Task: estimate the DFT-r2SCAN result for neutral Va_Ta (site 1 of 2) in HfTaNbC3 (P3m1, no. 156) (cell size N_atoms = 48).
Answer: mean outward shift of the defect site's first shell of neighbours 0.046 Å and largest shift of a host atom 0.082 Å

Q: What does DFT-PBEsol give for neutral In_Zn (4-fold site) in La2Zn3InAl4 (P-4m2, no. 115) (30-atom host supercell, chemical potentials taken from the elemental phases)?
A: The formation energy is 0.19 eV.

Task: estimate the DFT-r2SCAN result for PdNi2Ag3In9 (P3m1, no. 156).
Answer: density of states within about 0.4 eV of the Fermi level 0.289 states/eV per atom

Q: What does HSE12s+SOC give for Ca3Pd2As4 (C2/m, no. 12)?
A: The density of states within about 0.2 eV of the Fermi level is 0.280 states/eV per atom.

Q: What does HISS+SOC give for the K2PdF3Br (010) surface (Amm2, no. 38) (14.8 Å slab)?
A: The electron affinity is 2.86 eV.

Task: estimate the DFT-r2SCAN result for the NbNiAl2 (100) surface (I-4m2, no. 119) (7.5 Å slab).
Answer: surface energy 1.93 J/m2

Q: What does DFT-PBEsol give for the Ca4RhAu3 (10-10) surface (R-3m, no. 166) (5.7 Å slab)?
A: The work function is 2.95 eV.

Q: What does DFT-r2SCAN give for neutral Pd_Au (site 2 of 2) in PdAu6Sn (P-6m2, no. 187) (cell size N_atoms = 24)?
A: The density of states within about 0.4 eV of the Fermi level is 0.335 states/eV per atom.